r²SCAN predicts that IrRu2V (space group Ama2, No. 40) has an elastic modulus c11 of 572 GPa, an elastic modulus c12 of 195 GPa, an elastic modulus c13 of 182 GPa, an elastic modulus c22 of 521 GPa, an elastic modulus c23 of 189 GPa and an elastic modulus c33 of 540 GPa.